Calculated properties

[TASK] A15 tungsten: density of states within about 0.4 eV of the Fermi level = 0.345 states/eV per atom